r2SCAN run on barium niobium oxide (Ba3Nb2O7) [I4/mmm] finished: bulk modulus B_0 = 142 GPa
HSE06 run on AgTi6Nb3O20 [C2] finished: ion-clamped dielectric constant = 5.13, lowest zone-center optical phonon frequency = -60 cm⁻¹, wavenumber of the highest vibrational mode at the Brillouin zone center with TO–LO splitting = 904 cm⁻¹
the Bethe-Salpeter equation (on r²SCAN's bands) run on Y4CoSc3W4O24 [Cc] finished: BSE-calculated electron–hole binding energy of the lowest-lying spin-singlet exciton = 1.816 eV, ΔE_ST = 647.3 meV
r2SCAN run on Pa-Sn compound PaSn4 [I4/m] finished: magnetization M = 0.0 μ_B/atom
r2SCAN run on Be2GeO4 [I-42d], temperature: 300 finished: c-axis κ_lat at 300 K from first-principles Boltzmann transport (r²SCAN) = 49.74 W/(m K)
HSE06 run on cesium yttrium aluminum oxide (Cs2YAlO4) [Pca21] finished: computed minimum direct band gap = 5.17 eV
r²SCAN+rVV10 run on V6GaAs [F4132] finished: heat of formation = -0.4 eV atom⁻¹
r2SCAN run on Ag2ZnSiTe4 [I-4], (110) surface finished: surface energy = 0.4 J/m2